First-principles data

Formula	System	Functional	Remark	Adsorption energy (negative if bound) [eV]
bare Si(001)-2×1 surface	reaction InCH3(g) → InCH3* (adsorption of a growth species), 2.36 nm² slab cell	HSE06-D3(BJ)//r²SCAN+rVV10	not checked against measurements	-2.30